LAK gives a sheet of Zr2Sn2Se5S3 an ionization potential of 6.41 eV.
HSE06@PBE gives the (100) surface of GeSi4 [C2/m] (11.3 Å film, hydrogen-capped) an ionization potential of 5.14 eV.